Simulation summary

Q: What does PBE give for a (001)-oriented Pt2Mo surface (#71) (12.5 Å film)?
A: The density of electronic states g(E) within roughly 0.2 eV on either side of the Fermi level is 0.887 states/eV per atom.

Task: estimate the LDA result for NbTaN (#129).
Answer: density of electronic states g(E) within roughly 0.2 eV on either side of the Fermi level 0.545 states/eV per atom

Q: What does PBEsol give for FeCo2 (P-3m1)?
A: The density of electronic states g(E) within roughly 0.2 eV on either side of the Fermi level is 1.007 states/eV per atom, the mean carrier speed at the Fermi energy is 3.054 10⁵ m/s, the spin polarization near the Fermi level is -67.59 % and the highest spin moment of any atom is 2.559 μ_B.

Q: What does PBE give for the (11-20) surface of PtCoO2 (R-3m) (8.6 Å film)?
A: The density of electronic states g(E) within roughly 0.2 eV on either side of the Fermi level is 0.558 states/eV per atom.

Q: What does PBE give for a two-dimensional crystal of VHfSe2Te2 (#6) (1 layer)?
A: The density of electronic states g(E) within roughly 0.2 eV on either side of the Fermi level is 0.476 states/eV per atom, the spin polarization near the Fermi level is 64.23 % and the highest spin moment of any atom is 1.952 μ_B.

Task: estimate the PBE result for a (0001)-oriented In3Ni2 surface (#164) (21.5 Å film).
Answer: density of electronic states g(E) within roughly 0.2 eV on either side of the Fermi level 0.371 states/eV per atom

Q: What does PBEsol give for the (100) surface of AgAl3 (C2/m) (14.3 Å film) (remark: doubtful: the k-mesh, or the interpolation on it, may be too coarse)?
A: The density of electronic states g(E) within roughly 0.2 eV on either side of the Fermi level is 0.405 states/eV per atom.

Q: What does PBEsol give for a (100)-oriented Hf3Si2 surface (#127) (3.5 Å film)?
A: The density of electronic states g(E) within roughly 0.2 eV on either side of the Fermi level is 1.250 states/eV per atom.

Task: estimate the PBEsol result for the (11-20) surface of FePd (R-3m) (6.7 Å film).
Answer: density of electronic states g(E) within roughly 0.2 eV on either side of the Fermi level 0.920 states/eV per atom, spin polarization near the Fermi level -62.93 % and highest spin moment of any atom 3.048 μ_B

Task: estimate the PBE result for TiTa (#221).
Answer: density of electronic states g(E) within roughly 0.2 eV on either side of the Fermi level 2.070 states/eV per atom and mean carrier speed at the Fermi energy 3.596 10⁵ m/s

Task: estimate the PBE result for a (100)-oriented Ir2TaZrSi2 surface (#31) (7.8 Å film).
Answer: density of electronic states g(E) within roughly 0.2 eV on either side of the Fermi level 0.698 states/eV per atom

Q: What does PBE give for hcp Hf?
A: The density of electronic states g(E) within roughly 0.2 eV on either side of the Fermi level is 0.781 states/eV per atom and the mean carrier speed at the Fermi energy is 4.009 10⁵ m/s.

Q: What does PBE give for a (110)-oriented NbTiCN surface (#123) (8.8 Å film)?
A: The density of electronic states g(E) within roughly 0.2 eV on either side of the Fermi level is 0.411 states/eV per atom.

Task: estimate the optB88-vdW result for a (11-20)-oriented MoP surface (#187) (4.9 Å film) (remark: doubtful).
Answer: density of electronic states g(E) within roughly 0.2 eV on either side of the Fermi level 0.413 states/eV per atom

Q: What does optB88-vdW give for a two-dimensional crystal of CrCuBr4 (#10) (2 layers)?
A: The density of electronic states g(E) within roughly 0.2 eV on either side of the Fermi level is 0.588 states/eV per atom, the spin polarization near the Fermi level is 87.88 % and the highest spin moment of any atom is 3.076 μ_B.

Task: estimate the PBE+D3(BJ) result for SnTiSe4 (#12).
Answer: density of electronic states g(E) within roughly 0.2 eV on either side of the Fermi level 0.344 states/eV per atom

Task: estimate the PBEsol result for a (111)-oriented bcc Cr surface (5.7 Å film) (remark: doubtful).
Answer: density of electronic states g(E) within roughly 0.2 eV on either side of the Fermi level 1.127 states/eV per atom

Q: What does r2SCAN give for Al4NiIr2Ru (#166)?
A: The density of electronic states g(E) within roughly 0.2 eV on either side of the Fermi level is 0.440 states/eV per atom.

Q: What does LDA give for a (110)-oriented B2 AlIr surface (#221) (6.3 Å film)?
A: The density of electronic states g(E) within roughly 0.2 eV on either side of the Fermi level is 0.514 states/eV per atom.

Task: estimate the PBEsol result for a (001) surface slab of In (about 7 Å thick) (remark: doubtful).
Answer: density of electronic states g(E) within roughly 0.2 eV on either side of the Fermi level 0.344 states/eV per atom

Task: estimate the PBE result for a (100)-oriented Ni2GeSi surface (#31) (8.4 Å film).
Answer: density of electronic states g(E) within roughly 0.2 eV on either side of the Fermi level 0.471 states/eV per atom

Q: What does PBE give for a (100)-oriented MoWSi4 surface (#12) (15.6 Å film)?
A: The density of electronic states g(E) within roughly 0.2 eV on either side of the Fermi level is 0.294 states/eV per atom.

Task: estimate the PBEsol result for a (111)-oriented L12 In3Sc surface (10.3 Å film) (remark: doubtful).
Answer: density of electronic states g(E) within roughly 0.2 eV on either side of the Fermi level 0.546 states/eV per atom

Task: estimate the r2SCAN+rVV10 result for a two-dimensional crystal of 2H-TaS2 (4 layers).
Answer: density of electronic states g(E) within roughly 0.2 eV on either side of the Fermi level 0.754 states/eV per atom

Q: What does PBEsol give for the (11-20) surface of Ni2AsSb (P-6m2) (9.4 Å film)?
A: The density of electronic states g(E) within roughly 0.2 eV on either side of the Fermi level is 0.637 states/eV per atom.

Task: estimate the AM05 result for a (100)-oriented PtHfSi2 surface (#31) (4.1 Å film).
Answer: density of electronic states g(E) within roughly 0.2 eV on either side of the Fermi level 0.422 states/eV per atom

Q: What does rev-vdW-DF2 give for a (001)-oriented orthorhombic PtSi surface (14.8 Å film)?
A: The density of electronic states g(E) within roughly 0.2 eV on either side of the Fermi level is 0.345 states/eV per atom.

Q: What does PBEsol give for a (110)-oriented Ga2PtFe surface (#123) (8.4 Å film) (remark: doubtful)?
A: The density of electronic states g(E) within roughly 0.2 eV on either side of the Fermi level is 0.837 states/eV per atom.

Q: What does LDA give for a (110)-oriented Al2CoRu surface (#123) (8.2 Å film)?
A: The density of electronic states g(E) within roughly 0.2 eV on either side of the Fermi level is 0.997 states/eV per atom.

Task: estimate the PBEsol result for a (110)-oriented Mo6W surface (#12) (12.9 Å film).
Answer: density of electronic states g(E) within roughly 0.2 eV on either side of the Fermi level 0.777 states/eV per atom

Q: What does LDA give for a (11-20)-oriented Li2F surface (#164) (7.2 Å film)?
A: The density of electronic states g(E) within roughly 0.2 eV on either side of the Fermi level is 0.197 states/eV per atom.

Q: What does r2SCAN give for a (100)-oriented CuNiCo surface (#107) (6.2 Å film)?
A: The density of electronic states g(E) within roughly 0.2 eV on either side of the Fermi level is 0.798 states/eV per atom, the spin polarization near the Fermi level is -61.31 % and the highest spin moment of any atom is 2.085 μ_B.